{"formula": "In2O3 in the amorphous state", "case": "O atom (bonded to 4 In; 2.69 Å from the defect) at interstitial H (charge -1; as H on metal; nearest metals In at 2.0 Å, In at 2.1 Å, In at 2.4 Å, In at 2.8 Å and In at 3.3 Å)", "xc": "DFT (r2SCAN)", "remark": "not checked against measurements; a learned potential made the glass; usually not the lowest form at this charge; without the cell's charged background, about 0.2 eV higher per unit of positive charge; with the core hole its sign may differ", "initial-state O 1s core-level shift (CLS) from the mean O binding energy in the defect-free film [eV]": 0.30, "O 1s binding energy shift in the initial-state approximation, relative to the same atom without the defect [eV]": -0.05}